Computed values

We ran rev-vdW-DF2//r²SCAN+rVV10 on the removal of one surface atom as Cu(g) on initially bare Cu(100), after adsorbing 7.9 I per nm² (1.01 nm² cell) (remark: not checked against measurements; a rebuilt layer, which a real surface needn't reach; an upper bound) and found that its lowest-energy removal cost among the sites examined, any ligands taken off the surface is 3.60 eV.
We ran HSE06 on r²SCAN geometries on an In atom (bonded to 5 O at 1.97 to 2.65 Å) in amorphous In-Ga-Zn oxide (In:Ga:Zn = 2:2:1) (defect-free, quenched sample 7) (remark: such values missed their lab check, which had only other elements; a learned potential made the glass) and found that its C_Q(¹¹⁵In) is -380 MHz.
When wurtzite GaN with Y on 16.7% of the cation sites ((0001) film at +3% biaxial strain, one quasi-random Ga40Y8N48 cell) is calculated with r²SCAN+rVV10, the V per cation is 25.38 Å^3, the c/a is 1.514, the internal parameter u averaged over the cell is 0.3932 and the half the trace of the in-plane stress tensor (tensile positive) is 9.1 GPa.
We ran ωB97M-V//ωB97X-D3(BJ) on the gas-phase dissociative ionization e⁻ + Nb(NtBu)Cl → Nb(NtBu)⁺ + Cl + 2 e⁻ (remark: not checked against measurements) and found that its thermochemical onset at 0 K is 11.06 eV.
When the reaction O-SiH3* + N2O → O-SiH2(OH)* + N2 (oxidant's insertion; following O-H* + SiH3(NiPr2) → O-SiH3* + HNiPr2; the grafted Si is bonded to one O of the surface) on α-cristobalite SiO2(101) with 4.9 Q3 silanols (single Si-OH) per nm² (1.63 nm² cell) is calculated with RPBE//r²SCAN+rVV10 (remark: not checked against measurements), the surface reaction barrier from the adsorbed reactant, E_act is 1.97 eV, the TS energy vs. separated reactants is 2.03 eV, the reverse reaction barrier relative to the adsorbed product state is 5.57 eV and the ΔE‡_overall, largest rise from any state to a subsequent one, desorption step included is 2.03 eV.
When an In atom (neighbours O at 2.07, 2.11, 2.16, 2.20 and 2.46 Å; nearest metal In at 3.05 Å; 2.33 Å from the defect) at an O vacancy (charge +1; the missing O was bonded to 4 In; nearest metals In at 2.2 Å, In at 2.3 Å, In at 2.5 Å, In at 2.7 Å and Ga at 3.3 Å) in amorphous In-Ga-Zn oxide (In:Ga:Zn = 4:1:1) is calculated with LAK on r²SCAN geometries (remark: not checked against measurements; a learned potential made the glass; it may ionize in a larger cell; the isotropic part lacks core polarization; this form is never the stable one in HSE06), the isotropic hyperfine parameter a for In-115 is 1261 MHz, the smallest-magnitude principal value of the ¹¹⁵In hyperfine tensor is 1221 MHz, the principal hyperfine parameter A_ii of ¹¹⁵In (second largest in magnitude) is 1222 MHz and the ¹¹⁵In hyperfine interaction along the principal axis of strongest coupling is 1340 MHz.
When O-deficient site (V_O) with 2 H added, close to the a-HfO2/a-InGaZn4O7 interface (0.9 Å into the amorphous InGaZn4O7 from interface 2) is calculated with TASK (remark: one site in one model; one charge is only metastable; a nearby site is lower; a lower state of another sort isn't counted; includes a wider rearrangement of the stack; the same calculation in HSE06 missed its lab check), the E(+2/+1) − E_V, with E_V of amorphous InGaZn4O7 is 4.35 eV.
We ran HSE06 on r²SCAN geometries on an O atom (bonded to 1 Ga and 3 Zn at 1.90 to 2.08 Å) in InGaZnO4 with an amorphous structure (defect-free, quenched sample 3) (remark: such values missed their lab check; a learned potential made the glass) and found that its ¹⁷O quadrupole coupling constant (C_Q) is -3.42 MHz.